DFT (PBEsol) run on Li2BaAsP (I4mm) finished: shear modulus (Hill average) = 39.55 GPa, Young's modulus (Hill average) = 91.73 GPa, elastic constant C11 = 108.9 GPa, elastic constant C12 = 23.28 GPa, elastic constant C13 = 20.89 GPa, elastic constant C33 = 67.05 GPa
r2SCAN+D3(BJ)-ATM run on monoclinic ZnMgSb2O7 (C2) finished: mean electron effective mass = 0.32 m_e
DFT (PBEsol) run on BaSrAuGe (R3m) (remark: without LO-TO splitting) finished: highest zone-center phonon frequency = 169 cm-1
mTASK run on triclinic Mg2CuAs2O8 (P-1) finished: net magnetic moment = 0.08 μB/atom
HSE06 hybrid DFT run on tetragonal InScY2N4 (P4/mmm) finished: formation energy = -1.30 eV/atom
optB86b-vdW run on orthorhombic NbCrC2 (Pmm2) finished: volume = 10.0 Å³/atom
HSE06 hybrid DFT run on KMg4Sb3 (R-3m), +3% biaxial strain in the (0001) plane, other dimensions held finished: calculated smallest direct gap = 1.093 eV, energy relative to the unstrained cell = 14.90 meV/atom, mean in-plane stress, positive in tension = 2.431 GPa
AM05 run on rhombohedral Zn3CdS3Se (R3m) finished: mean electron effective mass = 0.14 m_e
r2SCAN+rVV10 run on triclinic ZrCaGeO5 (P-1) (remark: doubtful: it includes the strain energy of another functional's geometry) finished: formation energy = -3.07 eV/atom
HSE06 hybrid DFT run on hexagonal InPd2Y (P63/mmc), P = 9 GPa finished: density of states within about 0.2 eV of the Fermi level = 0.511 states/eV per atom
PBEsol+SOC run on rhombohedral Pt3Sr2Ge (R-3m) finished: calculated band gap = 0.00 eV
r2SCAN meta-GGA run on rhombohedral Zn5Cd2S5Te2 (R3m) finished: mean electron effective mass = 0.16 m_e
DFT-LDA run on V2PtS2Se4 (P3m1) finished: density of states within about 0.2 eV of the Fermi level = 0.525 states/eV per atom, spin polarisation near the Fermi level = 54.66 %, largest spin moment on one atom = 1.130 μB
DFT (PBEsol) run on monoclinic Al4N3P (Pm) finished: hole mass (harmonic mean over directions) = 0.381 m_e, shear modulus (Hill average) = 81.82 GPa, Young's modulus (Hill average) = 208.4 GPa, Poisson's ratio (Hill average) = 0.273, Vickers hardness (empirical estimate) = 12.36 GPa
DFT (PBEsol) run on orthorhombic AlPt4Ti (Cmmm), +1% equibiaxial strain in (001) finished: density of states within about 0.2 eV of the Fermi level = 0.436 states/eV per atom, energy relative to the unstrained cell = 1.769 meV/atom, mean in-plane stress, positive in tension = 1.811 GPa
DFT-LDA run on orthorhombic Sc4Sb3S (Cmmm) (remark: without LO-TO splitting) finished: highest zone-center phonon frequency = 272 cm-1
r2SCAN meta-GGA run on SrAg2PbCl6 (R-3), at 1.5 GPa finished: lattice constant a = 6.907 Å, lattice constant c = 20.06 Å, density = 4.346 g/cm³, mean distance to the nearest neighbour = 2.713 Å, shortest distance from Cl to its first shell of neighbours = 2.676 Å, longest distance from Cl to its first shell of neighbours = 2.863 Å
PET-OMat-S (machine-learned potential) run on orthorhombic Co2Nb (Immm) finished: lowest optical phonon at the zone centre (negative if imaginary) = 145.1 cm⁻¹
HSE06 hybrid DFT run on cubic MnZr3O (Pm-3m), -1% uniaxial strain parallel to [110] finished: volume = 17.6 Å³/atom
HISS+SOC run on trigonal ZnBaOSe (P3m1) finished: calculated smallest direct gap = 3.312 eV, shear modulus (Hill average) = 24.74 GPa, Young's modulus (Hill average) = 65.13 GPa, elastic constant C11 = 103.7 GPa, elastic constant C12 = 47.03 GPa, elastic constant C13 = 39.14 GPa
r2SCAN+SOC run on tetragonal SnZn2In3 (P4/mmm) finished: density of states within about 0.2 eV of the Fermi level = 0.415 states/eV per atom
DFT (PBEsol) run on tetragonal AlInNi2Pt2Ti2 (P-4m2) finished: volume = 14.5 Å³/atom
DFT (PBEsol) run on PtPdTl (C2/m) finished: lowest optical phonon at the zone centre (negative if imaginary) = 68.59 cm⁻¹
HSE06+D3(BJ) run on beta-SeO2 (Pmc21), +1.6% equibiaxial strain in (001), other strain components zero finished: calculated smallest direct gap = 5.425 eV, energy relative to the unstrained cell = 2.314 meV/atom, mean in-plane stress, positive in tension = 1.582 GPa